Calculated properties

At the r2SCAN+U level, infinite-layer SrFeO2 shows a shear modulus of 67.9 GPa, a Young's modulus of 170 GPa, a Poisson ratio of 0.26, a density of 5.25 g/cm³, a hydrostatic bulk modulus of 109 GPa and a universal anisotropy index of 0.95.
At the DFT (r2SCAN) level, La1 Ni2 Sc1 Sn2 (space group P-3m1) shows a shear modulus of 48.8 GPa, a Young's modulus of 124 GPa, a Poisson ratio of 0.28, a density of 7.12 g/cm³, a hydrostatic bulk modulus of 90.5 GPa and a universal anisotropy index of 0.36.
At the r2SCAN+rVV10 level, ordered CdTe0.875Se0.125 (space group F-43m) shows a shear modulus of 13.6 GPa, a Young's modulus of 37.0 GPa, a Poisson ratio of 0.36, a density of 5.75 g/cm³, a hydrostatic bulk modulus of 43.7 GPa and a universal anisotropy index of 1.1.
At the DFT (r2SCAN) level, TaPd5Zn4 (space group P4/mmm) shows a shear modulus of 66.2 GPa, a Young's modulus of 176 GPa, a Poisson ratio of 0.33, a density of 11.3 g/cm³, a hydrostatic bulk modulus of 172 GPa and a universal anisotropy index of 0.93.
At the DFT (r2SCAN) level, V4Ru3Rh (space group P4/mmm) shows a shear modulus of 84.0 GPa, a Young's modulus of 226 GPa, a Poisson ratio of 0.35, a density of 9.34 g/cm³, a hydrostatic bulk modulus of 245 GPa and a universal anisotropy index of 0.77.
At the DFT (r2SCAN) level, As2 Cu1 Y1 Zn1 (space group P3m1) shows a shear modulus of 35.6 GPa, a Young's modulus of 94.0 GPa, a Poisson ratio of 0.32, a density of 6.27 g/cm³, a hydrostatic bulk modulus of 86.7 GPa and a universal anisotropy index of 2.4.
According to DFT (r2SCAN), Sc5 Y2 (space group C2/m) has a shear modulus of 27.0 GPa, a Young's modulus of 68.2 GPa, a Poisson ratio of 0.26, a density of 3.45 g/cm³, a hydrostatic bulk modulus of 47.9 GPa and a universal anisotropy index of 1.3.
At the DFT (r2SCAN) level, In3 Ir1 Si2 Y3 (space group P-62m) shows a shear modulus of 64.1 GPa, a Young's modulus of 157 GPa, a Poisson ratio of 0.23, a density of 7.35 g/cm³, a hydrostatic bulk modulus of 95.6 GPa and a universal anisotropy index of 0.17.
According to r2SCAN+U, Cl2 Mn3 O8 Sr4 (space group I4/mmm) has a shear modulus of 57.0 GPa, a Young's modulus of 136 GPa, a Poisson ratio of 0.20, a density of 4.92 g/cm³, a hydrostatic bulk modulus of 57.9 GPa and a universal anisotropy index of 1.8.
According to DFT (r2SCAN), Nb4NiGa (space group P4/mcc) has a shear modulus of 105 GPa, a Young's modulus of 264 GPa, a Poisson ratio of 0.26, a density of 8.46 g/cm³, a hydrostatic bulk modulus of 186 GPa and a universal anisotropy index of 0.06.
At the DFT (r2SCAN) level, Ni2GaAl3 (space group P-4m2) shows a shear modulus of 54.4 GPa, a Young's modulus of 142 GPa, a Poisson ratio of 0.31, a density of 4.99 g/cm³, a hydrostatic bulk modulus of 123 GPa and a universal anisotropy index of 0.00.
According to r2SCAN+rVV10, α-V2O5 (space group Pmmn) has a shear modulus of 39.8 GPa, a Young's modulus of 102 GPa, a Poisson ratio of 0.29, a density of 3.50 g/cm³, a hydrostatic bulk modulus of 47.7 GPa and a universal anisotropy index of 2.9. In the lab, it shows a density of 3.4 g/cm³ (given as relative density) and a bulk modulus of 50 GPa.
At the DFT (r2SCAN) level, Na3SiO3(OH)·H2O (space group P21/c) shows a shear modulus of 26.9 GPa, a Young's modulus of 69.1 GPa, a Poisson ratio of 0.28, a density of 2.40 g/cm³, a hydrostatic bulk modulus of 51.9 GPa and a universal anisotropy index of 0.40.
According to DFT (r2SCAN), Y2MgZr (space group P4/mmm) has a shear modulus of 27.9 GPa, a Young's modulus of 69.9 GPa, a Poisson ratio of 0.25, a density of 4.34 g/cm³, a hydrostatic bulk modulus of 46.9 GPa and a universal anisotropy index of 1.4.
According to DFT (r2SCAN), Mg5 Na2 O16 P4 (space group P-1) has a shear modulus of 56.0 GPa, a Young's modulus of 138 GPa, a Poisson ratio of 0.24, a density of 3.01 g/cm³, a hydrostatic bulk modulus of 83.9 GPa and a universal anisotropy index of 0.54.
At the DFT (r2SCAN) level, pyrite-type NiAs2 shows a shear modulus of 75.3 GPa, a Young's modulus of 189 GPa, a Poisson ratio of 0.25, a density of 7.29 g/cm³, a hydrostatic bulk modulus of 127 GPa and a universal anisotropy index of 0.62. Experimentally, it has a density of 7.24 g/cm³ (pyrite, 298 K).
At the DFT (r2SCAN) level, Ge2 La1 Pt5 (space group Immm) shows a shear modulus of 50.7 GPa, a Young's modulus of 139 GPa, a Poisson ratio of 0.37, a density of 14.7 g/cm³, a hydrostatic bulk modulus of 170 GPa and a universal anisotropy index of 0.55.
At the r2SCAN+rVV10 level, S2 Sn1 (space group I-42d) shows a shear modulus of 11.1 GPa, a Young's modulus of 28.0 GPa, a Poisson ratio of 0.26, a density of 3.74 g/cm³, a hydrostatic bulk modulus of 15.3 GPa and a universal anisotropy index of 4.5. Experiment gives S2 Sn1 (P-3m1) a bulk modulus of 27.9 GPa. Experiment gives S2 Sn1 (α) a density of 4.5 g/cm³.
At the r2SCAN+U level, Ga1 Mn2 O6 Zn1 (space group P1) shows a shear modulus of 82.7 GPa, a Young's modulus of 218 GPa, a Poisson ratio of 0.32, a density of 5.75 g/cm³, a hydrostatic bulk modulus of 196 GPa and a universal anisotropy index of 0.46.
At the DFT (r2SCAN) level, Ba1 Cu1 Ga1 (space group P213) shows a shear modulus of 19.9 GPa, a Young's modulus of 52.0 GPa, a Poisson ratio of 0.31, a density of 5.84 g/cm³, a hydrostatic bulk modulus of 45.6 GPa and a universal anisotropy index of 0.05.
At the DFT (r2SCAN) level, Au1 F5 Mg1 (space group P-1) shows a shear modulus of 22.4 GPa, a Young's modulus of 56.3 GPa, a Poisson ratio of 0.26, a density of 5.50 g/cm³, a hydrostatic bulk modulus of 32.5 GPa and a universal anisotropy index of 5.4.
At the DFT (r2SCAN) level, Al1 Au1 Pd1 Sc1 (space group F-43m) shows a shear modulus of 24.1 GPa, a Young's modulus of 68.2 GPa, a Poisson ratio of 0.42, a density of 9.31 g/cm³, a hydrostatic bulk modulus of 135 GPa and a universal anisotropy index of 0.25.
According to r2SCAN+U, Ba1 F6 Sr1 V1 (space group P-31c) has a shear modulus of 16.2 GPa, a Young's modulus of 44.1 GPa, a Poisson ratio of 0.36, a density of 3.92 g/cm³, a hydrostatic bulk modulus of 48.8 GPa and a universal anisotropy index of 2.2.
According to r2SCAN+rVV10, C14H14CdCl2N2O4 (space group P-1) has a shear modulus of 6.8 GPa, a Young's modulus of 18.2 GPa, a Poisson ratio of 0.33, a density of 2.00 g/cm³, a hydrostatic bulk modulus of 13.9 GPa and a universal anisotropy index of 7.2.